Computed values

Formula	Space group	Method	Result
tetragonal Co<sub>2</sub>FeGa	P4/mmm, tetragonal	r²SCAN	density of states within about 0.4 eV of the Fermi level 0.563 states/eV per atom; spin polarisation near the Fermi level -26.70 %; largest spin moment on one atom 2.990 μB
monoclinic ReMo<sub>2</sub>S<sub>5</sub>Te	Cm, monoclinic	rVV10	density of states within about 0.4 eV of the Fermi level 0.525 states/eV per atom; shear modulus (Hill average) 27.13 GPa; Young's modulus (Hill average) 68.77 GPa; highest zone-centre vibration of the computed cell 384.3 cm⁻¹; Poisson's ratio (Hill average) 0.267
monoclinic Ga<sub>4</sub>AlP<sub>2</sub>Bi<sub>3</sub>	Cm, monoclinic	HSE12s	density of states within about 0.4 eV of the Fermi level 0.022 states/eV per atom
Sc4Fe3Ru	Im-3m	GGA-PBEsol	density of states within about 0.4 eV of the Fermi level 1.303 states/eV per atom; spin polarisation near the Fermi level -60.53 %; shear modulus (Hill average) 43.67 GPa; Young's modulus (Hill average) 116.4 GPa; highest zone-centre vibration of the computed cell 279.8 cm⁻¹; largest spin moment on one atom 1.126 μB